Mo2Se3Te in P2/m, sheet, 2 layers
functional: HSE06+D3
IP: 5.04 eV

Ga5As4Sb in I-4, (100) surface, 18.2 Å film
functional: sX-LDA
IP: 5.01 eV

orthorhombic barium strontium cadmium arsenide BaSrCdAs2 in Cmc21, No. 36, (100) facet, film thickness 9.0 Å
functional: r²SCAN
IP: 3.71 eV

tetragonal Pb2OF2 in P42/nmc, No. 137, (100) facet, film thickness 16.3 Å
functional: r2SCAN+rVV10
IP: 6.56 eV

WMo2S4Te2 in Cm, sheet, 1 layer
functional: r2SCAN+D3(BJ)
IP: 5.45 eV

CuHg2InSe4 in Cm, (010) surface, 4.2 Å film
functional: GGA-PBEsol
IP: 5.20 eV

hexagonal manganese bromide MnBr2 in P63mc, No. 186, 2D sheet, 2L
functional: EV93
IP: 5.70 eV

SiO2, (10-11)-cut slab, ≈14 Å thick, O → S substitution at the outermost O sites
functional: GGA-PBEsol
IP: 6.47 eV

ZrTeS4, 2D sheet
functional: r2SCAN+D3(BJ)
IP: 6.20 eV

Hg2ZnS3 in Cmc21, (100) surface, 6.0 Å film
functional: GGA-PBEsol
IP: 5.82 eV

Ge2Si in P-3m1, (10-10) surface, 6.8 Å film, hydrogen-capped
functional: r²SCAN
IP: 4.93 eV

orthorhombic Rb2SbF5 in Cmcm, No. 63, (001) facet, film thickness 6.8 Å
functional: r²SCAN
IP: 6.10 eV

monoclinic Ga4SiO8 in C2/m, No. 12, (001) facet, film thickness 7.5 Å
functional: r²SCAN
IP: 6.95 eV

Rb2O, (10-10) film, about 14 Å thick, with Cs for the outermost Rb
functional: LDA
IP: 2.03 eV

rhombohedral Ga4BP4Sb in R3m, No. 160, (11-20) facet, film thickness 3.8 Å
functional: HISS
remark: doubtful: this k-mesh is coarse for a metal
IP: 5.94 eV

monoclinic AsSe2 in C2, No. 5, 2D sheet, 1L
functional: LDA
IP: 5.47 eV

BaWN3 in C2/m, (010) surface, 7.7 Å film
functional: GGA-PBEsol
IP: 2.96 eV

Pb2STe in R3m, (11-20) surface, 8.5 Å film
functional: MS0
IP: 4.82 eV

LiMgInO3 in Imm2, (010) surface, 10.7 Å film
functional: r²SCAN
IP: 5.60 eV

Ge3N4, (0001)-cut slab, ≈8-Å-thick layer
functional: HSE
IP: 6.75 eV

SnTeS4, neutral Te vacancy in a sheet, 36-atom cell
functional: HISS+SOC
IP: 6.73 eV

orthorhombic lithium zirconium oxide Li2ZrO3 in Cmmm, No. 65, (010) facet, film thickness 9.5 Å
functional: r²SCAN
IP: 6.23 eV

SnPt3S2Se6 in Pm, sheet, 1 layer
functional: LDA
remark: doubtful
IP: 5.77 eV

Al6AsSb5 in C2, (100) surface, 12.9 Å film
functional: r²SCAN
IP: 5.16 eV

InGa4Sb5 in I-4, (100) surface, 9.8 Å film
functional: HISS+SOC
IP: 5.15 eV

hexagonal Ga2TeS in P63mc, No. 186, 2D sheet, 1L
functional: r2SCAN+D3(BJ)
remark: doubtful
IP: 5.02 eV

MgPb2S3 in Immm, (010) surface, 11.5 Å film
functional: HSE
IP: 4.62 eV

SnGe2 in Imma, (110) surface, 11.9 Å film, hydrogen-capped
functional: GGA-PBEsol
IP: 4.53 eV

In3GaAs4 in P3m1, (11-20) surface, 8.4 Å film
functional: r2SCAN+D4
IP: 5.35 eV

tetragonal cadmium selenide CdSe in P42/mnm, No. 136, (001) facet, film thickness 8.6 Å
functional: LDA
IP: 5.92 eV
observed: CdSe (wurtzite, P63mc): ionisation energy 6.62 eV (photothreshold)

monoclinic copper zirconium fluoride CuZrF6 in C2/m, No. 12, (001) facet, film thickness 12.4 Å
functional: SCAN+rVV10
IP: 8.09 eV

Au2BrI, 2D sheet
functional: HSE
remark: doubtful
IP: 5.48 eV